compound & symmetry & system & lab value & method & remark & mean electron mass [m_e] \\
\hline
ordered Ga$_{0.625}$Al$_{0.375}$N & Amm2, No. 38 & - & - & GGA-PBEsol & - & 0.22 \\
BaPbCl$_4$ & P4/mmm, No. 123 & - & - & r²SCAN & - & 0.46 \\
SiC & P3m1 & -2% uniaxial strain along [1-100] & unstrained SiC (α, wurtzite, P63mc): electron mass 0.6 m_e & r²SCAN & - & 0.35 \\
AgGaS$_2$ & P3m1, No. 156 & - & - & r²SCAN & doubtful: the cells may differ in a second way, such as a distortion that only some of them made, so their differences needn't come from the stated change & 0.33 \\